Computed values

Q: What does BEEF-vdW on rev-vdW-DF2 geometries give for an ordered monolayer of the carboxylic acid C7HF5O2 (R-COOH → RCOO* + ½ H2, R = pentafluorophenyl) on clean Ag(111) single-crystal surface (3.97 molecules per nm², 2 per cell) (remark: not checked against measurements)?
A: The reaction energy per molecule relative to the uncoated surface and gas-phase molecules (negative = favorable) is -0.52 eV and the work function Φ of the uncoated substrate is 4.64 eV.

Q: What does r2SCAN give for a Zn atom (bonded to 4 O; 3.68 Å from the defect) at interstitial H (charge -1; as H on metal; nearest metals Zn at 1.6 Å, Zn at 1.7 Å, Zn at 2.5 Å, Zn at 3.0 Å and Ga at 3.0 Å) in amorphous Ga-Zn oxide (Ga:Zn = 1:5) (remark: not checked against measurements; a learned potential made the glass; usually not the lowest form at this charge; includes a lasting rearrangement of the glass; without the cell's charged background, about 0.2 eV higher per unit of positive charge; with the core hole its sign may differ)?
A: The initial-state Zn 1s core-level shift (CLS) from the mean Zn binding energy in the defect-free film is 0.45 eV and the ΔEB(Zn 1s, initial state) with respect to the same site in the defect-free cell is -0.03 eV.

Q: What does DD-r2SCAN give for the Na-Ge pair (Na_i–Ge_Si) in α-quartz silicon(IV) oxide (net spin 0 μB at charge +1 and 1 μB at charge 0, in a metastable form at charge +1) (remark: one charge is never the lowest (negative U); one vibration describes it poorly; from an extrapolated curve; such barriers missed their lab check, and real ones can be far lower)?
A: The classical e⁻ capture barrier (CCD curve crossing, q_initial = +1) is 0.00 eV, the activation barrier for capture of an electron at charge +1, Marcus model is 0.00 eV and the ΔEb for h⁺ capture (Marcus), initial charge state 0 is 1.66 eV.

Task: estimate the HSE06 on r2SCAN geometries result for a Zn atom (bonded to 4 O; 2.46 Å from the defect) at interstitial H (charge +1; as a hydroxyl; nearest metals Zn at 2.5 Å, Ga at 2.6 Å, In at 2.6 Å, In at 2.7 Å and In at 2.7 Å) in amorphous multicomponent oxide with In, Ga and Zn cations in a mole ratio of 2:3:1 (remark: such values missed their lab check; a learned potential made the glass).
Answer: ⁶⁷Zn quadrupolar coupling constant C_Q 24.8 MHz

Task: estimate the RPBE on r2SCAN geometries result for Hf migration by the vacancy mechanism in MoP (space group P-6m2) (on Mo's site, paired with a vacancy of Mo) (remark: not checked against measurements; a structure wasn't relaxed in its final electronic state; a saddle isn't fully relaxed; activation energies built on it missed their lab check).
Answer: migration barrier within the (001) plane 3.85 eV, upper bound on the 3D migration barrier 5.10 eV and energy of the highest solute–vacancy exchange transition state above the lowest-energy solute–vacancy pair 2.96 eV

Task: estimate the rev-vdW-DF2 result for hydrogen abstraction from CH3OH* by hfac* yielding CH3O* and Hhfac* on the (100) face of iridium (Hhfac: hexafluoroacetylacetone (enol), hfac: hexafluoroacetylacetonate).
Answer: oxygen-hydrogen distance in the activated complex (bond being broken) 1.21 Å, length of the forming O-H bond in the transition state 1.27 Å, imaginary frequency of the transition state (magnitude, rigid slab) 934 cm-1, net atomic Bader charges summed over the adsorbate in the transition state -1.24 e and ZPE(TS) − ZPE(reactant state) -0.14 eV

Task: estimate the LC-ωPBE-D3(BJ)/SMD//B3LYP-D4 result for the cleavage of the Al–O bond by HCl in water for the AlF2(H2O)-OAl(OH)2(H2O) cluster model of Al2O3 (3 further explicit waters, etchant at 1 mol/L, its parts already together, a path on which the metal first binds the new group) (remark: this method missed its lab check; the change with temperature is unreliable; the metal has fewer neighbors than in many solids, so may react far more easily than its film; the metal may hold too few waters; ωB97M-V's barriers on metals are below measured ones; forms with a further bridge, which can be much lower, were left out).
Answer: per-bond log10 TST rate (rate in s⁻¹) for 1 M preassociated etchant at T = 80 °C 4.2

Q: What does r2SCAN+rVV10 on rescaled rev-vdW-DF2 geometries give for S_Ta in ε-TaN(10-11) (N termination, site depth 0.6 Å) (S relaxes off the site) (remark: the same calculation in rev-vdW-DF2 missed its lab check on pure metals; metastable, as the impurity lies over 1 eV lower away from the site)?
A: The formation energy of substitutional S on the Ta site relative to H2S(g) − H2(g) and Ta(s) is 1.08 eV.

Task: estimate the B3LYP-D4/C-PCM result for the second transition structure along the aqueous reaction pathway for F⁻-mediated Ga–N scission in GaN modeled as a GaF2(H2O)-NHGa(OH)2(H2O) cluster (3 further explicit waters, etchant at 1 mol/L, a path on which the metal first binds the new group; at this point: Ga-N breaks).
Answer: d(Ga–N) for the bond to the leaving group 3.007 Å and imaginary frequency magnitude 124 cm-1

Q: What does rev-vdW-DF2//r2SCAN+rVV10 give for the reaction O-SnCl3* + H2O → O-SnCl2(OH)* + HCl (co-reactant's ligand exchange; following O-H* + SnCl4 → O-SnCl3* + HCl; the grafted Sn is bonded to one O and one OH of the surface) on hydroxylated rutile SnO2(110) with 4.7 terminal OH and 4.7 bridging OH per nm² (1.29 nm² cell) (remark: r2SCAN+rVV10 missed its lab check on barriers; sensitive to the slab's thickness)?
A: The transition-state energy relative to the adsorbed state is 1.02 eV, the ETS − E(separated reactants) is 0.39 eV, the reverse barrier height with respect to the products in their adsorbed state is 0.19 eV and the overall energy barrier including desorption (largest rise from any state to a later one) is 1.14 eV.

Q: What does r2SCAN give for I at an interstitial site (I_i) in orthorhombic TiSi (titanium monosilicide) (space group Pnma) (most stable site, I takes a site of Si and pushes that atom out, I next to 7 Ti and 4 Si, host Si displaced off the lattice sites)?
A: The minimum I-Ti distance is 2.60 Å, the minimum I-Si distance is 2.74 Å and the I–vacancy distance (vacancy on the nearest ideal Si site) is 0.21 Å.

Q: What does DD-PBE0 on HSE06 geometries give for the Fe-Ca pair (Fe_Ga–Ca_Ga) in GaN (gallium mononitride) (charge -1, spin 5/2, about Cs symmetry, nucleus: Ga with 4 N at 1.94 to 1.96 Å, 3.19 Å from the atom with the most spin, mean of 2 alike)?
A: The ⁶⁹Ga quadrupole coupling constant is -2.53 MHz and the atomic spin population (Voronoi partitioning) is 0.010 electrons.

Task: estimate the HISS result for interstitial O near the interface of orthorhombic Hf0.5Zr0.5O2(100) on amorphous SiO2 (1.2 Å into the amorphous SiO2 from interface 1, bonded to 1 O + 1 Si at charge +2, bonded to 1 Hf + 1 Si at charge -2) (remark: one site in one model; shallow levels aren't counted; includes a wider rearrangement of the stack; the defect moves or rebonds away from this site; its depth differs with its charge).
Answer: thermodynamically stable charge state at EF = E_VBM of orthorhombic Hf0.5Zr0.5O2 2 e and stable charge q for EF at the CBM of orthorhombic Hf0.5Zr0.5O2 -2 e

Q: What does ωB97X-D3(BJ) give for the transition state of the gas-phase ligand exchange Ti(CH3CH(CH3)O)4 + Si2H6 → TiH(CH3CH(CH3)O)3 + CH3CH(CH3)OSiH2SiH3 (singlet path)?
A: The r_Ti–O (breaking bond) is 1.99 Å, the MBO of the breaking Ti–O bond is 0.43, the r_Si–H (breaking bond) is 1.59 Å, the MBO of the breaking Si–H bond is 0.61, the r(Ti–H) for the bond being formed is 1.94 Å and the BO_Mayer(Ti–H) of the forming bond is 0.30.

Q: What does ωB97M-V/SMD//B3LYP-D4 give for the fourth intermediate in the aqueous cleavage of the Si-O bond of Si(OH)3-OB(OH)3⁻ (a cluster model of borosilicate glass) by HF with HCl (3 further explicit waters, etchant at 1 mol/L, its parts already together, associative path; at this point: adduct)?
A: The Si(central)–O(leaving) Wiberg index is 0.37, the IAO-derived charge of the silicon center is 1.92 e, the IAO atomic charge on the departing O atom is -0.73 e and the Wiberg bond order (WBO) of the new silicon–fluorine bond is 0.51.

Q: What does transition-state theory on HSE06-D3(BJ)//r2SCAN+rVV10 give for the reaction NH2* + H2O2 → OOH* + NH3 (surface group's replacement) on AlN(10-10) terminated by Al–NH2 and N–H groups (one per surface Al and N, respectively) (0.93 nm² cell) (remark: not checked against measurements; other bonds change too)?
A: The log10 of the pseudo-first-order rate constant (s⁻¹) for reaction of a free site with the gas at 1 Torr and 100 °C is -1.7, the log10 of the pseudo-first-order rate constant (s⁻¹) for reaction of a free site with the gas at 1 Torr and 200 °C is -1.2, the log10 of the pseudo-first-order rate constant (s⁻¹) for reaction of a free site with the gas at 1 Torr and 300 °C is -0.9, the log10 of the pseudo-first-order rate constant (s⁻¹) for reaction of a free site with the gas at 1 Torr and 400 °C is -0.7, the lg(k/s⁻¹) for passage over the barrier from the adsorbed state at 100 °C is 0.2 and the lg(k/s⁻¹) for passage over the barrier from the adsorbed state at 200 °C is 2.7.

Task: estimate the RPBE-D3//r2SCAN+rVV10 result for B2H6 adsorption on fluorinated rutile-phase TiO2(110) (5.2 F_t and 5.2 F_br per nm²) (coverage 0.87 per nm², reacted: split into B2H5F (with F from the surface, unbound) and HF (with F from the surface, unbound), 1 B-H bond opened) (remark: not checked against measurements; electrons probably enter the slab's conduction band, so it's sensitive to the cell and method; depends on the slab's thickness; the surface is metastable, as it has a lower form; other products may be lower).
Answer: energy of reactive adsorption from the gas phase, negative for exothermic adsorption -1.17 eV

Task: estimate the BEEF-vdW on rescaled rev-vdW-DF2 geometries result for subsurface interstitial C under the Si-terminated ZrSi2(021) surface (axes c < a < b, 1.6 C atoms/nm², most stable site 2.58 to 5.16 Å deep) (remark: the same calculation in rev-vdW-DF2 missed its lab check on pure metals).
Answer: C incorporation energy referenced to gaseous CH4 minus 2 H2 (negative means exothermic) 3.67 eV and energy referenced to carbon adsorbed on the surface 2.14 eV

Task: estimate the HSE06-D3(BJ)//r2SCAN+rVV10 result for the reaction N-H* + Ta(NtBu)(NEt2)3 → N-Ta(NHtBu)(NEt2)3* (addition across a double bond) on β-Si3N4(0001) with NH2 at 6.0 × 10¹⁴ cm⁻² and NH at 6.0 × 10¹⁴ cm⁻² (1.50 nm² cell) (remark: not checked against measurements).
Answer: transition-state energy above the adsorbed reactants 1.83 eV, barrier height measured from the separated reactants 0.75 eV, Ea,rev 0.38 eV and effective activation barrier E_eff (maximum height of any state above any preceding state) 1.83 eV

Task: estimate the ωB97M-V//ωB97X-D3(BJ) result for the gas-phase dissociative ionization e⁻ + Pt(OH)(acac) → Pt(acac) + OH⁺ + 2 e⁻ (acac: acetylacetonato) (remark: not checked against measurements).
Answer: thermodynamic energy threshold E_thr at 0 K 16.52 eV

Q: What does HSE06 on r2SCAN geometries give for a Ga atom (bonded to 5 O; 3.52 Å from the defect) at interstitial H (charge -1; as H on metal; nearest metals Zn at 1.6 Å, Zn at 1.8 Å, Zn at 2.9 Å, In at 3.3 Å and Ga at 3.5 Å) in amorphous multicomponent oxide with In, Ga and Zn cations in a mole ratio of 1:2:1 (remark: such values missed their lab check; a learned potential made the glass; usually not the lowest form at this charge; includes a lasting rearrangement of the glass)?
A: The quadrupole interaction constant C_Q of the ⁷¹Ga nucleus is -17.0 MHz.

Task: estimate the HSE06 result for tungsten atom replacing tellurium in a free-standing 2H-MoTe2 monolayer (remark: such sites, shapes and spins missed their lab check).
Answer: shortest W–Mo bond length, charge state -2 2.44 Å and Bader (QTAIM) charge of the W atom, q = -2 0.30 e

Q: What does HSE06 give for Au at an interstitial site (Au_i) in wurtzite beryllium monoxide (remark: this charge state isn't settled)?
A: The d_min(Au–Be), q = -2 is 2.03 Å, the d_min(Au–Be), q = -3 is 2.01 Å and the d_min(Au–Be), q = -5 is 2.01 Å.

Task: estimate the LDA on r2SCAN+rVV10 geometries result for a free-standing (011) film of 8 cation layers cut from polar orthorhombic (Pca21) ZrO2 (polar axis c, bare) (remark: not checked against measurements; includes the effect of the field from its faces' net charge; it may have no barrier to the lower form; only metastable).
Answer: slab energy in excess of the bulk crystal divided by the total area of both surfaces 1.802 J/m2 and energy with respect to the bulk monoclinic (P21/c) phase 572.0 meV per cation

Q: What does r2SCAN+rVV10 give for the clean ZrN(100) surface after uptake of 14.3 S atoms/nm² (0.84 nm² cell) (remark: a rebuilt layer, which a real surface needn't reach; its electronic state is in doubt; the slab may be too thin)?
A: The initial mean Bader charge of surface Zr later bonded to 1 added S is 1.91 e, the avg. Bader partial charge, surface Zr carrying 1 added S, after modification is 2.34 e, the avg. Zr-N back bond length, surface before modification, intact bonds, surface Zr with 1 added S is 2.291 Å and the avg. Zr-N back bond length, modified surface, intact bonds, surface Zr with 1 added S is 2.241 Å.

Q: What does PBEsol on r2SCAN geometries give for an additional gold atom in the amorphous HfO2 matrix (charge +1, mean over cells) (remark: not checked against measurements; a learned potential made the glass; may be too low, as a lower state was found; a lower path may be missing)?
A: The migration energy barrier to a distance of 10 Å, referenced to the lowest site is 2.66 eV.

Q: What does rev-vdW-DF2 give for surface-bound atomic sulfur on tungsten (100) (1.2 S atoms/nm², most stable site) (remark: this method missed its lab check on pure metals)?
A: The S adsorption energy E_ads referenced to gas-phase H2S minus H2 (negative values are exothermic) is -3.19 eV.

Q: What does optB86b-vdW on r2SCAN geometries give for Na in solid solution in hexagonal Hf (hafnium metal) (space group P6_3/mmc) (remark: the same calculation in r2SCAN missed its lab check on differences between solutes)?
A: The equilibrium Ea for diffusion via vacancies, from the ground-state site is 3.18 eV.

Task: estimate the HSE06 result for Sn_Ga-H complex near the a-HfO2/a-InGaZnO4 interface (2.4 Å into the amorphous InGaZnO4 from interface 2) (remark: one site in one model; not checked against measurements).
Answer: energy to release H to an interstitial site 5.8 Å into amorphous InGaZnO4, Fermi level at the VBM of amorphous InGaZnO4 -0.32 eV, binding energy (positive if bound) relative to interstitial H 5.8 Å into the amorphous InGaZnO4, Fermi level at mid-gap of amorphous InGaZnO4 -0.32 eV and hydrogen binding energy with respect to interstitial H 5.8 Å into amorphous InGaZnO4 (positive = bound), Fermi level at the conduction-band minimum of amorphous InGaZnO4 -0.32 eV

Q: What does HSE06 on r2SCAN+rVV10 geometries give for polar o-phase Hf0.5Zr0.5O2 (Pca21, No. 29) with anion-site fractions of 1.56% N and 1.56% F (stress-free, one quasi-random Hf16Zr16O62NF cell, uniform polarization reversal through the tetragonal structure)?
A: The calculated E_gap (at the transition state) is 5.55 eV.

Q: What does r2SCAN+rVV10//rev-vdW-DF2 give for SiF2N(CH3)2/Mo5Si3(110) (Si-terminated) (remark: the same calculation in rev-vdW-DF2 missed its lab check)?
A: The formation energy with respect to gaseous CH4, NH3, SiH4, HF and H2 is -2.54 eV.

Task: estimate the HSE06 on r2SCAN geometries result for an O atom (bonded to 1 In and 2 Ga at 1.83 to 2.44 Å) in amorphous multicomponent oxide with In, Ga and Zn cations in a mole ratio of 1:4:1 (defect-free, quenched sample 4) (remark: such values missed their lab check; a learned potential made the glass).
Answer: ¹⁷O quadrupole coupling constant (C_Q) 6.07 MHz